Calculated properties

Q: What does hybrid DFT (HSE06) give for hydrogen incorporated on the oxygen sublattice (4-fold site) in NiCu3O6 (space group Cmmm) (site fraction 1/18)?
A: The DOS near EF (about ±0.4 eV) is 0.064 states/eV per atom, the degree of spin polarisation around EF is -71.17 %, the total spin magnetic moment of the cell is 10 Bohr magnetons and the maximum spin magnetic moment on a single atom is 1.067 Bohr magnetons.

Task: estimate the v2-sregTM result for niobium incorporated on the tantalum sublattice (site 1 of 2) in TaIr3 (space group R-3m) (site fraction 1/12).
Answer: DOS near EF (about ±0.4 eV) 0.401 states/eV per atom